Relaxed structures from a DFT study of acetylacetone (enol) adsorbed on amorphous Si3N4 with 4.3 F and 4.3 NH per nm²

They can include metastable forms and reference structures, such as a clean host or a free molecule. Learned potentials proposed many of the starting structures, and made any amorphous part.

A slab (C5F5H26N41O2Si31), relaxed in r2SCAN+rVV10 with the first 39 atoms held:
110
Lattice="10.7284 0 0 0.5929 10.8538 0 0 0 30" pbc="T T F"
H 2.188 4.547 5
H 5.754 2.33 5.18
H 10.494 4.261 5.169
H 3.997 7.335 5.398
H 6.981 8.052 5.417
H 3.483 2.948 5.589
H 6.258 10.457 5.727
H 5.228 4.859 5.786
Si 1.007 4.577 5.898
H 1.956 8.568 6.009
H 10.335 1.802 6.179
N 3.734 6.919 6.282
Si 5.192 1.868 6.478
N 3.711 2.662 6.536
N 8.811 6.255 6.483
H 2.967 10.382 6.474
N 5.474 0.144 6.553
H 8.732 0.884 6.606
H 11.187 8.916 6.608
N 0.959 6.191 6.706
Si 7.428 7.49 6.714
N 8.138 0.096 6.828
Si 4.791 5.75 6.882
Si 2.231 7.385 6.867
N 10.335 8.554 7.019
N 1.193 3.546 7.276
Si 10.277 6.88 7.401
N 3.258 10.443 7.433
Si 10.619 2.415 7.501
N 6.178 6.616 7.522
Si 6.697 0.455 7.707
N 6.376 2.136 7.84
Si 2.889 3.427 7.774
Si 9.291 9.658 7.783
Si 8.696 4.95 7.914
N 7.897 8.588 7.904
N 9.094 3.269 7.985
N 3.942 4.813 8.137
N 2.371 7.853 8.543
Si 2.266 0.801 8.616
N 0.541 1.138 8.563
Si 3.479 9.265 8.639
Si 7.495 3.033 8.817
N 9.795 5.958 8.791
N 7.269 4.739 8.884
N 3.086 2.271 9.003
N 4.981 8.652 9.03
Si 6.642 8.917 9.037
Si 6.419 6.2 9.212
N 7.108 10.531 9.347
N 9.65 10.504 9.317
Si 3.925 5.096 9.829
N 3.417 10.57 9.81
Si 10.529 0.25 9.899
Si 1.952 7.07 10.106
N 7.061 7.578 10.067
N 5.003 6.3 10.23
N 2.293 5.338 10.28
N 7.786 2.449 10.422
Si 10.013 5.753 10.46
Si 8.429 10.324 10.519
Si 3.662 2.458 10.631
Si 4.682 7.952 10.632
N 4.645 3.808 10.656
N 11.093 7.055 10.743
N 0.957 9.683 10.651
N 10.493 4.109 10.828
N 3.021 7.995 11.133
N 4.745 1.266 11.22
Si 9.421 2.743 11.234
N 10.48 1.36 11.258
Si 1.425 4.241 11.336
Si 4.372 10.701 11.265
N 8.95 8.857 11.387
Si 6.463 1.747 11.487
N 8.706 6.024 11.537
Si 7.91 7.509 11.513
Si 10.634 8.563 11.452
N 2.208 2.707 11.57
H 4.923 4.126 11.584
N 5.268 9.268 11.629
N 7.388 0.389 11.891
Si 2.136 9.343 11.881
Si 1.27 1.389 12.203
H 8.603 5.388 12.316
N 2.928 10.837 12.321
H 5.295 9.066 12.627
F 6.31 2.759 12.708
F 8.98 3.047 12.735
F 1.394 4.923 12.785
F 7.026 7.541 12.842
H 7.924 10.724 12.754
N 0.865 8.751 12.898
O 4.501 5.464 13.403
H 4.5 6.491 13.394
H 0.983 8.004 13.57
F 0.813 1.777 13.672
H 3.182 3.233 13.941
O 4.143 7.854 13.972
C 3.863 5.145 14.51
H 4.735 3.239 14.763
C 3.741 3.692 14.76
C 3.528 7.498 15.015
C 3.364 6.125 15.341
H 2.43 9.297 15.31
H 3.232 3.487 15.698
C 2.978 8.567 15.91
H 2.836 5.838 16.238
H 3.812 9.099 16.373
H 2.336 8.168 16.693

A slab (C5F5H26N41O2Si31), relaxed in r2SCAN+rVV10 with the first 39 atoms held:
110
Lattice="10.7284 0 0 0.5929 10.8538 0 0 0 30" pbc="T T F"
H 2.188 4.547 5
H 5.754 2.33 5.18
H 10.494 4.261 5.169
H 3.997 7.335 5.398
H 6.981 8.052 5.417
H 3.483 2.948 5.589
H 6.258 10.457 5.727
H 5.228 4.859 5.786
Si 1.007 4.577 5.898
H 1.956 8.568 6.009
H 10.335 1.802 6.179
N 3.734 6.919 6.282
Si 5.192 1.868 6.478
N 3.711 2.662 6.536
N 8.811 6.255 6.483
H 2.967 10.382 6.474
N 5.474 0.144 6.553
H 8.732 0.884 6.606
H 11.187 8.916 6.608
N 0.959 6.191 6.706
Si 7.428 7.49 6.714
N 8.138 0.096 6.828
Si 4.791 5.75 6.882
Si 2.231 7.385 6.867
N 10.335 8.554 7.019
N 1.193 3.546 7.276
Si 10.277 6.88 7.401
N 3.258 10.443 7.433
Si 10.619 2.415 7.501
N 6.178 6.616 7.522
Si 6.697 0.455 7.707
N 6.376 2.136 7.84
Si 2.889 3.427 7.774
Si 9.291 9.658 7.783
Si 8.696 4.95 7.914
N 7.897 8.588 7.904
N 9.094 3.269 7.985
N 3.942 4.813 8.137
N 2.371 7.853 8.543
Si 2.266 0.802 8.616
N 0.541 1.138 8.564
Si 3.479 9.266 8.64
Si 7.495 3.034 8.817
N 9.794 5.959 8.791
N 7.269 4.739 8.884
N 3.084 2.273 9.005
N 4.982 8.653 9.028
Si 6.642 8.917 9.037
Si 6.419 6.2 9.211
N 7.109 10.531 9.347
N 9.652 10.503 9.318
Si 3.923 5.097 9.829
N 3.417 10.571 9.81
Si 10.531 0.25 9.901
Si 1.951 7.072 10.106
N 7.06 7.579 10.068
N 5.003 6.301 10.229
N 2.292 5.34 10.28
N 7.785 2.45 10.422
Si 10.012 5.755 10.46
Si 8.429 10.326 10.52
Si 3.659 2.461 10.634
Si 4.683 7.952 10.629
N 4.643 3.811 10.659
N 11.092 7.057 10.742
N 0.96 9.685 10.657
N 10.491 4.109 10.825
N 3.022 7.995 11.131
N 4.744 1.268 11.22
Si 9.421 2.744 11.233
N 10.48 1.362 11.259
Si 1.423 4.244 11.336
Si 4.371 10.703 11.264
N 8.95 8.858 11.389
Si 6.461 1.749 11.487
N 8.706 6.026 11.538
Si 7.909 7.511 11.514
Si 10.634 8.564 11.453
N 2.208 2.711 11.575
H 4.923 4.127 11.585
N 5.27 9.27 11.625
N 7.387 0.391 11.891
Si 2.139 9.34 11.892
Si 1.271 1.392 12.205
H 8.606 5.391 12.318
N 2.928 10.84 12.321
H 5.303 9.076 12.624
F 6.306 2.762 12.707
F 8.979 3.049 12.734
F 1.378 4.928 12.784
F 7.023 7.545 12.842
H 7.926 10.727 12.755
N 0.863 8.748 12.901
O 4.345 5.597 13.425
H 4.317 6.62 13.386
H 0.982 8 13.571
F 0.815 1.777 13.675
O 3.964 7.997 13.957
H 3.068 3.364 14.073
C 3.756 5.296 14.562
H 4.668 3.406 14.8
C 3.669 3.846 14.848
C 3.398 7.654 15.032
H 2.341 9.479 15.323
C 3.271 6.286 15.391
H 3.221 3.654 15.819
C 2.864 8.733 15.924
H 2.784 6.01 16.314
H 3.709 9.24 16.399
H 2.207 8.346 16.701

A slab (C5F5H26N41O2Si31), relaxed in r2SCAN+rVV10 with the first 39 atoms held:
110
Lattice="10.7284 0 0 0.5929 10.8538 0 0 0 30" pbc="T T F"
H 2.188 4.547 5
H 5.754 2.33 5.18
H 10.494 4.261 5.169
H 3.997 7.335 5.398
H 6.981 8.052 5.417
H 3.483 2.948 5.589
H 6.258 10.457 5.727
H 5.228 4.859 5.786
Si 1.007 4.577 5.898
H 1.956 8.568 6.009
H 10.335 1.802 6.179
N 3.734 6.919 6.282
Si 5.192 1.868 6.478
N 3.711 2.662 6.536
N 8.811 6.255 6.483
H 2.967 10.382 6.474
N 5.474 0.144 6.553
H 8.732 0.884 6.606
H 11.187 8.916 6.608
N 0.959 6.191 6.706
Si 7.428 7.49 6.714
N 8.138 0.096 6.828
Si 4.791 5.75 6.882
Si 2.231 7.385 6.867
N 10.335 8.554 7.019
N 1.193 3.546 7.276
Si 10.277 6.88 7.401
N 3.258 10.443 7.433
Si 10.619 2.415 7.501
N 6.178 6.616 7.522
Si 6.697 0.455 7.707
N 6.376 2.136 7.84
Si 2.889 3.427 7.774
Si 9.291 9.658 7.783
Si 8.696 4.95 7.914
N 7.897 8.588 7.904
N 9.094 3.269 7.985
N 3.942 4.813 8.137
N 2.371 7.853 8.543
Si 2.254 0.8 8.616
N 0.532 1.122 8.577
Si 3.479 9.271 8.643
Si 7.492 3.037 8.812
N 9.791 5.962 8.79
N 7.269 4.743 8.882
N 3.074 2.273 9.005
N 4.978 8.655 9.045
Si 6.641 8.917 9.045
Si 6.415 6.202 9.209
N 9.706 10.419 9.35
N 7.134 10.532 9.35
Si 3.919 5.106 9.825
N 3.392 10.568 9.807
Si 10.567 0.213 9.964
Si 1.95 7.083 10.092
N 7.069 7.572 10.062
N 5.004 6.303 10.234
N 2.285 5.351 10.261
N 7.779 2.459 10.412
Si 10.002 5.762 10.456
Si 8.439 10.307 10.53
Si 3.653 2.469 10.631
N 4.642 3.815 10.64
Si 4.655 7.949 10.649
N 11.087 7.075 10.718
N 10.487 4.129 10.828
N 0.976 9.715 10.91
N 2.996 7.968 11.141
N 4.737 1.267 11.198
N 10.478 1.399 11.245
Si 9.412 2.761 11.213
Si 1.421 4.271 11.331
Si 4.33 10.718 11.27
Si 10.593 8.554 11.419
N 8.924 8.843 11.407
Si 6.455 1.732 11.473
Si 7.887 7.5 11.521
N 2.208 2.754 11.576
H 4.986 4.101 11.55
N 8.711 6.031 11.553
N 5.234 9.279 11.627
N 7.361 0.364 11.88
Si 1.269 1.431 12.181
Si 2.255 9.233 12.175
N 2.311 0.058 12.308
H 8.605 5.376 12.316
H 5.336 9.11 12.622
F 6.309 2.753 12.688
F 8.966 3.055 12.719
H 7.642 0.054 12.8
F 1.375 5.003 12.761
F 6.984 7.521 12.839
N 0.703 8.419 13.012
H 0.957 7.459 13.252
O 3.134 8.743 13.607
F 0.763 1.798 13.656
O 10.353 10.328 13.877
H 10.347 0.214 14.085
H 9.027 8.2 14.286
C 10.979 9.113 14.275
C 2.719 9.129 14.822
C 9.905 8.257 14.93
H 10.277 7.251 15.132
C 1.429 9.331 15.163
H 4.498 10.108 15.433
H 4.443 8.39 15.816
C 3.844 9.304 15.784
H 9.61 8.716 15.873
H 1.205 9.631 16.179
H 3.494 9.541 16.786

A slab (C5F5H26N41O2Si31), relaxed in r2SCAN+rVV10 with the first 39 atoms held:
110
Lattice="10.7284 0 0 0.5929 10.8538 0 0 0 30" pbc="T T F"
H 2.188 4.547 5
H 5.754 2.33 5.18
H 10.494 4.261 5.169
H 3.997 7.335 5.398
H 6.981 8.052 5.417
H 3.483 2.948 5.589
H 6.258 10.457 5.727
H 5.228 4.859 5.786
Si 1.007 4.577 5.898
H 1.956 8.568 6.009
H 10.335 1.802 6.179
N 3.734 6.919 6.282
Si 5.192 1.868 6.478
N 3.711 2.662 6.536
N 8.811 6.255 6.483
H 2.967 10.382 6.474
N 5.474 0.144 6.553
H 8.732 0.884 6.606
H 11.187 8.916 6.608
N 0.959 6.191 6.706
Si 7.428 7.49 6.714
N 8.138 0.096 6.828
Si 4.791 5.75 6.882
Si 2.231 7.385 6.867
N 10.335 8.554 7.019
N 1.193 3.546 7.276
Si 10.277 6.88 7.401
N 3.258 10.443 7.433
Si 10.619 2.415 7.501
N 6.178 6.616 7.522
Si 6.697 0.455 7.707
N 6.376 2.136 7.84
Si 2.889 3.427 7.774
Si 9.291 9.658 7.783
Si 8.696 4.95 7.914
N 7.897 8.588 7.904
N 9.094 3.269 7.985
N 3.942 4.813 8.137
N 2.371 7.853 8.543
Si 2.271 0.802 8.617
N 0.547 1.145 8.561
Si 3.479 9.263 8.639
Si 7.494 3.034 8.818
N 9.793 5.96 8.791
N 7.269 4.739 8.882
N 3.09 2.272 9.005
N 4.979 8.647 9.034
Si 6.638 8.916 9.036
Si 6.416 6.197 9.21
N 7.104 10.531 9.343
N 9.645 10.524 9.306
Si 3.925 5.088 9.833
N 3.421 10.567 9.81
Si 10.526 0.262 9.889
Si 1.957 7.067 10.107
N 7.056 7.576 10.068
N 5.002 6.296 10.225
N 2.294 5.337 10.282
N 7.779 2.455 10.425
Si 10.02 5.754 10.457
Si 8.429 10.332 10.507
Si 3.656 2.462 10.64
Si 4.683 7.94 10.637
N 0.961 9.685 10.608
N 4.639 3.812 10.683
N 11.098 7.057 10.74
N 10.492 4.111 10.832
N 3.022 7.998 11.141
N 4.742 1.263 11.216
Si 9.417 2.747 11.235
N 10.473 1.36 11.258
Si 1.427 4.24 11.345
Si 4.37 10.704 11.266
Si 10.637 8.574 11.428
N 8.959 8.864 11.355
Si 6.456 1.743 11.485
N 8.707 6.027 11.533
Si 7.928 7.519 11.495
N 2.2 2.704 11.57
H 4.864 4.14 11.626
N 5.264 9.267 11.625
N 7.376 0.38 11.88
Si 2.122 9.359 11.854
Si 1.265 1.394 12.211
N 2.925 10.837 12.319
H 8.693 5.447 12.36
H 5.488 9.109 12.601
F 6.308 2.721 12.729
F 8.974 3.051 12.737
F 1.389 4.931 12.785
F 7.068 7.603 12.843
H 7.988 10.753 12.766
N 0.845 8.792 12.872
O 4.517 5.355 13.437
H 7.007 4.74 13.567
H 1.001 8.062 13.555
F 0.794 1.763 13.676
H 3.233 6.231 13.732
O 2.791 6.998 14.23
C 5.316 5.825 14.283
C 6.643 5.166 14.498
H 7.371 5.849 14.932
C 3.717 7.508 15.017
C 4.971 6.96 15.085
H 3.002 9.503 15.093
H 6.503 4.327 15.186
H 5.701 7.385 15.757
C 3.274 8.7 15.785
H 2.375 8.458 16.356
H 4.051 9.053 16.458
